DFT results

Calculations on a 2D sheet of ZnCo3Br8 with r2SCAN (remark: doubtful: the cell and its end members may not have kept one structure) yield an E_mix (reference: CoBr2 and ZnBr2 sheets of the same type) of 0.332 meV/atom.